Crystal, System, Functional, Remark, Result
"amorphous multicomponent oxide with In, Ga and Zn cations in a mole ratio of 2:1:2", "Ga atom (bonded to 4 O; 3.52 Å from the defect) at interstitial H (charge -1; as a hydroxyl; nearest metals Ga at 2.5 Å, Ga at 2.6 Å, Zn at 2.7 Å, Zn at 2.7 Å and Zn at 3.0 Å)", HSE06 on r²SCAN geometries, "such values missed their lab check; a learned potential made the glass; it may ionize in a larger cell; metals trap two of the electrons, and in HSE06 such forms are almost never as stable as charge +1; includes a lasting rearrangement of the glass", ⁷¹Ga quadrupolar coupling constant C_Q -16.6 MHz
amorphous oxide of Ga and Zn in the atomic ratio 1:2, "Ga atom (bonded to 5 O at 1.81 to 2.15 Å), defect-free, melt-quenched sample 2", r²SCAN, "such values missed their lab check; a learned potential made the glass; the sign means little, as η is near 1", ⁷¹Ga quadrupolar coupling constant C_Q 27.8 MHz; electric field gradient asymmetry parameter 0.98